Crystal & Symmetry & Case & Method & Result \\
\hline
BaBiPt$_2$Sn & P2$_1$/m & (11$\bar{2}$) facet & r2SCAN+rVV10 & surface energy σ 0.90 J/m2 \\
Bi$_2$Se$_4$Si & R$\bar{3}$m & - & the study of doping limits (r2SCAN+rVV10, against HSE06's band edges) & n-type pinning energy below the CBM 0.964 eV; p-type Fermi-level pinning energy above the valence-band maximum 1.73 eV \\